Computed values

GGA-PBEsol run on tetragonal Mg4SiGeO8 (space group I-4) finished: Hill shear modulus = 34.33 GPa, VRH-averaged elastic modulus E = 81.69 GPa, frequency of the highest optical mode at Γ in the computed cell = 891.1 cm⁻¹, formation energy referenced to the I-42d phases of Mg2SiO4 and Mg2GeO4 = 5.513 meV per atom, Poisson's ratio (Voigt–Reuss–Hill average) = 0.190
HSE06 run on tetragonal MgGa2SnAs4 (magnesium gallium tin arsenide) (space group I-42m) finished: computed electronic band gap = 1.1 eV
HSE06 run on Ti2ZnGe3 (space group Amm2), -2% biaxial strain in the (100) plane finished: computed electronic band gap = 0.0 eV
MS2 run on cubic CoMgSb (cobalt magnesium antimonide) (space group F-43m) finished: formation energy from the elements = -0.2 eV per atom
LDA run on YScF6 (space group Fm-3m) finished: computed smallest direct gap = 6.999 eV
HSE06 run on rhombohedral Sc3InO6 (scandium indium oxide) (space group R-3) finished: computed electronic band gap = 5.6 eV
GGA-PBEsol run on trigonal InGaBP3 (space group P3m1) (remark: doubtful: the gap is so narrow that the bands may be inverted) finished: harmonic mean of the directional hole effective masses = 0.193 m0
mBJ run on rhombohedral Li4ZnN2 (lithium zinc nitride) (space group R-3m) finished: harmonic mean of the directional hole effective masses = 1.341 m0
r²SCAN run on calcite-type zinc(II) carbonate, at 3 GPa finished: dilatation ΔV/V = -2.161 %
r²SCAN run on orthorhombic Ti-Rh compound TiRh2 (space group Cmmm), +1% biaxial strain in the (001) plane, other dimensions held finished: mean nearest-neighbour (NN) spacing = 2.651 Å, shortest Rh–neighbor distance in the first coordination shell = 2.615 Å, longest center-to-vertex distance in the Rh coordination polyhedron = 2.864 Å
GGA-PBEsol run on trigonal YSc2Al3N6 (yttrium scandium aluminum nitride) (space group P-3m1) finished: Hill shear modulus = 146.6 GPa, VRH-averaged elastic modulus E = 358.9 GPa, C11 = 410.9 GPa, C12 = 131.7 GPa, C13 = 91.66 GPa, C33 = 501.4 GPa
r²SCAN-L run on α′-Ag3In (space group Pm-3m) finished: density of states within about 0.2 eV of the Fermi energy = 0.311 states/eV per atom, average v_F = 12.00 10⁵ m/s
HSE06 run on Cu3AsS2Se2 (space group C2) finished: formation energy from the elements = -0.3 eV per atom
rev-vdW-DF2 run on tetragonal Au2ZnGeTe4 (space group I-42m) finished: atomic volume = 31 A^3/atom
GGA-PBEsol run on InAlTe2 (space group I4/mcm) finished: mass per unit volume = 5.692 g cm⁻³, mean nearest-neighbour (NN) spacing = 2.821 Å, lattice constant a = 8.333 Å, unit-cell parameter c = 6.672 Å, ⟨d⟩ from the Te site to its 2 NNs = 2.649 Å
GGA-PBEsol run on GaAl4N2As3 (space group R3m), +1.5% biaxial strain in the (0001) plane, other dimensions held (remark: without LO-TO splitting) finished: highest phonon wavenumber at q = 0 (without LO–TO splitting) = 680 cm⁻¹
HSE06 run on orthorhombic dizinc stannate (Zn2SnO4) (space group Cmmm) finished: lowest q = 0 optical phonon frequency ν_opt (minus sign if imaginary) = 78.86 cm⁻¹
GGA-PBEsol run on MgTiIrGa (space group F-43m) (remark: without LO-TO splitting) finished: highest phonon wavenumber at q = 0 (without LO–TO splitting) = 341 cm⁻¹
HSE06 run on Hg3Zn2Se2Te3 (space group Imm2) finished: computed electronic band gap = 0.3 eV
TM run on cubic tribarium silicate (Ba3SiO5) (space group P-43m) finished: formation energy from the elements = -2.9 eV per atom
SevenNet-0 (machine-learned potential) run on cubic lithium tetraselenophosphate (Li3PSe4) (space group P-43m) finished: bulk elastic modulus = 7 GPa
HSE06 run on RbIrS2 (space group R3m) finished: frequency of the highest optical mode at Γ in the computed cell = 372.8 cm⁻¹
TM run on tetragonal Mg5Se2Te3 (space group I-4m2), +0.8% uniaxial strain along [001] finished: computed smallest direct gap = 2.495 eV
HSE06 run on Sc2ZrIn (space group Pmmm) (remark: doubtful: the average over energy may be far from the value at the Fermi level itself, and can even change the other way) finished: density of states within about 0.2 eV of the Fermi energy = 0.732 states/eV per atom
LDA+SOC run on In4Sb3Bi (space group P-43m), +4.5% biaxial strain in the (001) plane finished: atomic volume = 36 A^3/atom
LDA run on tetragonal Hf-Pt-Au compound HfPt2Au (space group I4/mmm) finished: atomic volume = 16 A^3/atom
r²SCAN-L run on triclinic SrCaSb4 (strontium calcium antimonide) (space group P-1) finished: formation energy from the elements = -0.7 eV per atom
r²SCAN-L run on HfSi (space group P63/mmc) (remark: doubtful) finished: average v_F = 4.741 10⁵ m/s
PET-OMat-S (machine-learned potential) run on full-Heusler TiFe2Si finished: lowest q = 0 optical phonon frequency ν_opt (minus sign if imaginary) = 294.2 cm⁻¹
HSE06 run on CaRh3GaGe (space group P-6m2) (remark: without LO-TO splitting) finished: highest phonon wavenumber at q = 0 (without LO–TO splitting) = 290 cm⁻¹
MS2 run on cubic Mo-Rh compound Mo3Rh (space group Fm-3m) finished: atomic volume = 15 A^3/atom
rVV10 run on trigonal Ti4Se5Te3 (space group P3m1), on the lattice of Mo4Se5Te3 finished: computed electronic band gap = 0.0 eV